compound  space group  theory  result
Ca7F3KO12Si3  P31c  r²SCAN+SOC  spin splitting of the valence band 0.00 meV; SOC-induced conduction-band spin splitting 0.00 meV
Br4Li2Zn  Pnma  r²SCAN+SOC  spin splitting of the valence band 0.00 meV; α (VB spin splitting) 0.00 eV Å; SOC-induced conduction-band spin splitting 0.00 meV; k-linear conduction-band spin-splitting coefficient 0.00 eV Å